Simulation summary

Compound & Symmetry & Case & Method & Remark & Result & lab value \\
\hline
SrSnP & - & slab model of the (100) surface, film thickness ~9 Å, plane indexed on the ordered lattice & r2SCAN & - & E_vac − EF 3.34 eV & - \\
CuAu-I-type Ga2SbAs & - & Zn(Ga) defect, 1 out of 16 & PBE+D3 & - & calculated E_LUMO − E_HOMO 0.000 eV & - \\
LiGaS2 & R3m, rhombohedral & Br(S) defect (next to 3 Ga and 1 Li), 12.5% Br substitution & rSCAN & - & calculated widest band gap in the vicinity of the Fermi level 0.790 eV; calculated E_LUMO − E_HOMO 0.000 eV & undoped LiGaS2 (Pna21): band gap 4.15 eV \\
TiWPd2Si4 & P4/mmm, tetragonal & - & PBEsol & - & density of electronic states g(E) within roughly 0.4 eV on either side of the Fermi level 0.498 states/eV per atom & - \\
Ge3Si3N8 & Pm, monoclinic & neutral Si(Ge) defect (site 1 of 3), 28-atom host supercell & LDA & - & calculated widest band gap in the vicinity of the Fermi level 3.437 eV; calculated E_LUMO − E_HOMO 3.437 eV & - \\
Al4P3As & Amm2, orthorhombic & neutral Cu(i) defect, 32-atom supercell, referenced to the pure elements & SevenNet-l3i5 (machine-learned potential) & - & formation energy 0.87 eV & - \\
GaBN2 & P3m1, trigonal & neutral V(N) defect (next to 3 B and 1 Ga), 36-atom host supercell & r2SCAN & - & average outward movement of the atoms coordinating the defect site 0.118 Å; largest host-atom relaxation distance 0.429 Å & - \\
MgAl2O4 spinel & Fd-3m, cubic & - & r2SCAN & doubtful: it includes the strain energy of another functional's geometry & formation energy -3.31 eV atom⁻¹ & formation enthalpy -552.8 kcal/mol (spinel, 298 K) \\